Calculated properties

DFT (r2SCAN) gives a Na substitutional on Zn (Na_Zn) in ordered inverse spinel Zn2SnO4 (P4_122) (at the 4a Wyckoff position with 6 O nearest neighbours, average distance 2.12 Å) a nearest-neighbour Na–O distance, charge state 0 of 2.20 Å and a sodium displacement from the lattice site in the 0 charge state of 0.03 Å.

DFT (r2SCAN) gives interstitial Na in PbZrO3 (Pbam) a nearest-neighbour Na–O distance, charge state +1 of 2.16 Å.